{"formula": "substrate-free HfO₂ film 3 cation layers thick, cut parallel to the (011) plane of the antipolar Pbca crystal", "case": "indexed with a = 10.0 Å, b = 5.2 Å, c = 5.0 Å, no adsorbates", "xc": "HSE06 on r2SCAN+rVV10 geometries", "remark": "not checked against measurements; the film left that phase as it relaxed, and what it became depends on the search; the k-mesh can miss a band edge", "ionisation energy (mean of both faces) [eV]": 7.90, "Eea averaged over the two sides [eV]": 2.50, "computed band gap (counting any surface states) [eV]": 5.39}
{"formula": "substrate-free Hf₀.₅Zr₀.₅O₂ film 7 cation layers thick, cut parallel to the (011) plane of the antipolar Pbca crystal", "case": "indices defined for lattice constants 10.0, 5.2, 5.1 Å, hafnium and zirconium occupying alternate planes, nothing adsorbed", "xc": "one-shot HSE06 on r2SCAN+rVV10 orbitals and geometries", "remark": "not checked against measurements; the k-mesh can miss a band edge", "ionization energy of the surface with the higher vacuum level [eV]": 7.43, "ionization energy of the surface with the lower vacuum level [eV]": 7.40, "electron affinity χ on the side with the higher vacuum level [eV]": 1.96, "electron affinity Eea of the termination with the lower vacuum energy [eV]": 1.92, "computed band gap (counting any surface states) [eV]": 5.48}
{"formula": "vacuum-separated ZrO₂ (110) slab containing 8 cation planes and constructed from the non-centrosymmetric orthorhombic structure (space group Pca2_1)", "case": "P ∥ c, 1 × (O → 2 F) per face, 37 Å² cell", "xc": "r2SCAN+rVV10", "remark": "not checked against measurements; the k-mesh can miss a band edge", "ionisation energy (mean of both faces) [eV]": 8.14, "Eea averaged over the two sides [eV]": 3.77, "computed band gap (counting any surface states) [eV]": 4.35}